DFT results

aqueous-phase water attack that cleaves the Si-O bond of a low-k carbon-doped oxide model (the Si(OSiH3)(CH3)2-OSiH3 cluster), extra explicit H2O: 3, medium: pure water, mechanism: associative / LC-ωPBE-D3(BJ)/SMD//B3LYP-D4 (remark: this method missed its lab check) / Gibbs energy of the reactant complex relative to the separated reactants (25 °C) 23.9 kJ/mol / Gibbs energy of the first transition state relative to the separated reactants (Si-O forms, 25 °C) 127.5 kJ/mol / Gibbs energy of the first intermediate relative to the separated reactants (adduct, 25 °C) 116.4 kJ/mol / Gibbs energy of the second intermediate relative to the separated reactants (adduct, 25 °C) 131.1 kJ/mol / Gibbs energy of the product complex relative to the separated reactants (25 °C) 33.7 kJ/mol
2H-molybdenum ditelluride in P6_3/mmc, Sb atom occupying a Mo lattice site / HSE / distance from the Sb atom to its nearest neighbour, Te (charge -2) 2.85 Å / displacement of the Sb atom from the lattice site (charge -2) 0.44 Å
outward diffusion of B at the Mo(110) surface, 1.8 B atoms/nm², from its most stable site 2.15 to 4.3 Å deep to that up to 2.15 Å deep / BEEF-vdW + harmonic transition-state theory on rescaled rev-vdW-DF2 geometries and vibrations (remark: not checked against measurements) / log10 of the rate constant in s⁻¹ (200 °C) 3.6 / log10 of the rate constant in s⁻¹ (300 °C) 5.4 / log10 of the rate constant in s⁻¹ (400 °C) 6.6
bare Ge(100), with buckled dimers (p(2×2)), surface Ge atom (bonded to 4 Ge, and to Hf of the adsorbate; 1.7 Å below the adsorbate-free surface's top heavy atom) beside the adsorbed product of the step HfCl4 → HfCl3* + Cl*, coverage 0.78 per nm² / r2SCAN+rVV10 (remark: the product may have lower forms) / shortest bond length Ge-Ge 2.48 Å / longest bond length Ge-Ge 2.56 Å / bond length Ge-Hf (to the adsorbate) 3.02 Å
diamond cubic silicon in Fd-3m, complex formed by a monovacancy and substitutional Zn, charge -2, spin 1, about C3v symmetry, nucleus: Si with 3 Si at 2.33 to 2.36 Å and 1 Zn at 2.38 Å, 4.33 Å from the atom with the most spin, mean of 3 alike / r2SCAN on HSE06 geometries (remark: the isotropic part lacks core polarization) / isotropic ²⁹Si hyperfine coupling a -12.3 MHz / axial ²⁹Si hyperfine coupling b (A∥ = a + 2b) -2.20 MHz
the aqueous reaction HF + SiF2(OH)(SiH3) → SiF3(OH) + SiH4, undissociated molecules at 1 mol/L in pure water, no explicit solvent / ωB97M-V/C-PCM//B3LYP-D4 (remark: checked against only a few measurements) / Gibbs energy of reaction at 25 °C -145.9 kJ/mol
TeCl3 + Cl⁻ channel of DEA to gaseous TeCl4 / CCSD(T)//ωB97X-D3(BJ) (remark: not checked against measurements) / thermochemical threshold energy at 0 K -1.01 eV
interstitial hydrogen in amorphous indium gallium zinc oxide (In:Ga:Zn = 1:1:2) / HSE (remark: a learned potential made the glass; not checked against measurements; in r2SCAN it would probably ionise first at some sites) / standard deviation over sites of the lowest single-hop barrier (charge -1, H moves among the metals) 0.32 eV
InP in F-43m, in tension along [110], other stresses relaxed / r²SCAN / true tensile stress (at 1% tensile strain) 0.92 GPa / true tensile stress (at 2.5% tensile strain) 2.20 GPa / true tensile stress (at 5% tensile strain) 4.17 GPa / true tensile stress (at 7.5% tensile strain) 5.91 GPa / true tensile stress (at 10% tensile strain) 7.40 GPa / true tensile stress (at 12.5% tensile strain) 8.64 GPa
O-covered RuAl(110) at a coverage of 4.0 O atoms/nm², starting from the clean surface, reaction 1/2 O2(g) → O(surface), surface area of 1.00 nm² per cell / RPBE//r2SCAN+rVV10 (remark: r2SCAN+rVV10 missed its lab check; r2SCAN+rVV10's magnetism here may be an artefact; this coverage is unstable against its neighbours, or a lower structure was missed) / mean reaction energy (from zero up to this coverage) -2.61 eV / mean reaction energy (from 1.0 per nm² up to this coverage) -2.62 eV
β-Si3N4 in P63/m, C on Si's site, charge -1, spin 1/2, about C1 symmetry, nucleus: Si with 4 N at 1.73 to 1.75 Å, 2.71 Å from the atom with the most spin / r2SCAN on HSE06 geometries (remark: this charge is never the stable one; the isotropic part lacks core polarization) / isotropic ²⁹Si hyperfine coupling a -25.6 MHz / axial ²⁹Si hyperfine coupling b (A∥ = a + 2b) -2.43 MHz
amorphous SiO2 with 4.1 OH per nm², etch step (*O)2SiF2 + HF(g) + HF(g) → (*O)SiF3 + *OH + HF(g) (HF breaking the Si-O back bond, with a second HF as the proton's relay), at a site where one Si atom starts bonded to F at 1.58, F at 1.58, O at 1.59, O at 1.61 Å, 1.45 nm² cell / transition-state theory on r2SCAN+rVV10 (remark: this method missed its lab check on barriers; one patch of a glass that a learned potential made; one site of one small amorphous model; the reference surface relaxed to a lower form; the surface is metastable, as it has a lower form) / log10 of the rate constant of crossing the barrier in s⁻¹ (from the adsorbed state, 25 °C) 0.1 / log10 of the rate constant of crossing the barrier in s⁻¹ (from the adsorbed state, 250 °C) 4.8 / log10 of the rate constant of crossing the barrier in s⁻¹ (from the adsorbed state, 600 °C) 7.2
hydroxylated monoclinic HfO2(-111) slab carrying 2.3 bridging and 2.3 terminal OH groups per square nanometer, band of the antisymmetric C-H stretch of CH3 bonded to N (the higher in wavenumber of 2 such; 2 modes per cell) at the reacting site after the step O-H* + SiMe2(NMe2)2 → O-SiMe2(NMe2)* + HNMe2, in-plane cell area of 1.3 nm² / GGA-PBEsol (remark: such values missed their lab check in r2SCAN+rVV10; the product may have lower forms) / harmonic wavenumber (intensity-weighted mean) 3050 cm-1
Sn-doped rutile TiO2 (1 Sn replacing Ti in 8 formula units), epitaxial (001) film, +2% in-plane biaxial strain, P1 symmetry / GGA-PBEsol (remark: not checked against measurements) / lowest zone-center optical phonon (24-atom cell, no LO-TO splitting) 54 cm-1 / highest zone-center optical phonon (24-atom cell, no LO-TO splitting) 766 cm-1
gaseous Zn(O2CH), name: (formato)zinc / binary-encounter-Bethe (BEB) theory on Hartree-Fock orbitals with an ωB97M-V threshold (remark: not checked against measurements) / peak total electron-impact ionization cross section 7.12 Å² / electron energy at the peak of the ionization cross section 95 eV
gas-phase dissociation InH3(NMe3) → InH3 + NMe3 / PBE0-D3(BJ)//ωB97X-D3(BJ) (remark: not checked against measurements) / bond dissociation energy at 0 K 0.89 eV
Cl in place of one Ti atom in the top plane of the Si/Ti-terminated C54-TiSi2(131) surface, axes a < b < c, Cl relaxes off the site / rev-vdW-DF2 (remark: metastable, as the impurity lies lower away from the site) / height of Cl above the clean surface's top atoms 1.25 Å / displacement of Cl from the lattice site 1.96 Å / distance from Cl to the nearest Si 2.29 Å / distance from Cl to the nearest Ti 2.61 Å / Bader charge of Cl -0.69 e / largest displacement of a host atom 0.22 Å
the reaction Rh(cod)(Cp)* → Rh(cod)* + (Cp)* on Rh(111) precovered with 5.1 H per nm², 1.57 nm² cell, cod: 1,5-cyclooctadiene / harmonic transition-state theory on rev-vdW-DF2 (remark: this method missed its lab check on clean surfaces' barriers; the path may rise further; only an estimate, as no saddle converged; may be too fast, as any rise to the separated fragments isn't counted) / log10 of the forward rate constant in s⁻¹ (200 °C) 7.0 / log10 of the forward rate constant in s⁻¹ (300 °C) 8.0 / log10 of the forward rate constant in s⁻¹ (400 °C) 8.6
the reaction CHCCHC* → 2 CHC* on Ru(0001) / rev-vdW-DF2 (remark: this method missed its lab check) / activation barrier from the adsorbed reactant 1.23 eV
bilayer of α-In2Se3-type Ga2S3 (fourfold side down) on α-In2Se3-type Ga2S3 (fourfold side up) in AcBbA BaAcB stacking, sites labeled bottom to top, uppercase for anions and lowercase for cations / r2SCAN+rVV10 (remark: not checked against measurements) / interlayer spacing between the facing atomic planes 3.210 Å / interlayer shear mode of rigid layers 15.2 cm-1 / interlayer breathing mode of rigid layers 29.2 cm-1
the reaction CHNH* → HCN* + H* on Si-terminated Mo3Si(110) / rev-vdW-DF2 (remark: not checked against measurements) / reaction energy (each species adsorbed separately) 0.33 eV
the reaction CH3NH* → CH3N* + H* on Al/Ir-terminated IrAl(110) / optB88-vdW//rev-vdW-DF2 (remark: not checked against measurements) / reaction energy (each species adsorbed separately) -0.28 eV
bare rutile SnO2(110), ordered monolayer of the thiol C4H10S (R-SH → RS* + H*, R = butyl, H* on a surface anion), 4.66 molecules per nm², 2 per cell / optB88-vdW on rev-vdW-DF2 geometries (remark: not checked against measurements; sensitive to the slab's thickness; the slab's gap closes, so charge may pass between its sides) / reaction energy per molecule (from the uncoated surface and the gas, negative if favourable) -1.73 eV
B-tantala, C atom occupying a Ta lattice site / r²SCAN (remark: this charge state isn't settled) / distance from the C atom to its nearest neighbour, O (charge +3) 1.28 Å / displacement of the C atom from the lattice site (charge +3) 1.39 Å / distance from the C atom to its nearest neighbour, O (charge +2) 1.29 Å / displacement of the C atom from the lattice site (charge +2) 1.38 Å / distance from the C atom to its nearest neighbour, O (charge -1) 1.25 Å / displacement of the C atom from the lattice site (charge -1) 1.14 Å